Q: What does LAK on r²SCAN geometries give for an In atom (bonded to 5 O; to 6 O without the defect; 2.17 Å from the defect) at an O vacancy (charge 0; the missing O was bonded to 4 In; nearest metals In at 1.8 Å, In at 2.1 Å, In at 2.2 Å, In at 2.8 Å and In at 3.5 Å) in a-InGaZnO (In:Ga:Zn = 4:1:1) (remark: such values missed their lab check, which had only other elements; a learned potential made the glass; includes a lasting rearrangement of the glass; the sign means little, as η is near 1)?
A: The ¹¹⁵In quadrupolar coupling constant C_Q is -141 MHz.

Q: What does DFT-r2SCAN give for copper substituted for silicon at the coincidence interface between silicon-terminated CoSi2(111) and nitrogen-terminated WC-structured TaN(0001) (most energetically favourable site, 1 impurity atom per 0.86 nm², cell matching 7:12, misorientation 10.9°, strain on TaN -2.2%/-2.2%) (remark: an idealized interface, with no sites tried inside the TaN; a lower structure may exist; the clean interface may be only metastable)?
A: The solute-to-nearest-Si distance for the Cu solute is 2.39 Å, the solute-to-nearest-Co distance for the Cu solute is 2.47 Å, the solute-to-nearest-N distance for the Cu solute is 2.96 Å, the Bader charge on the Cu solute atom is -0.01 e and the volume of the Voronoi polyhedron around the Cu solute is 13.5 Å^3.